First-principles data

Crystal, Space group, System, Functional, Result
cesium, "P6_3/mmc, no. 194", at the r2SCAN equilibrium geometry, LAK, Fermi velocity averaged over the Fermi surface 6.29 ×10⁵ m/s
Σ3(22-1)/(001)[1-10] asymmetric tilt GB in bcc Ta, -, -, DFT (r2SCAN), nearest-neighbor Ta-Ta distance (shortest) 2.55 Å